DFT results

Task: estimate the dielectric-dependent r2SCAN hybrid on r2SCAN geometries result for the perfect screw dislocation in GaAs (F-43m) (Burgers vector 1/2⟨110⟩, line along ⟨110⟩, core structure: glide set, reconstructed with a double period, dipole array with cores 20 Å apart) (remark: the same calculation in HSE06 missed its lab check).
Answer: E_HOMO − E_VBM(bulk), with bulk Eg = 1.37 eV 0.15 eV and lowest unoccupied level relative to the bulk VBM (bulk band gap 1.37 eV) 1.17 eV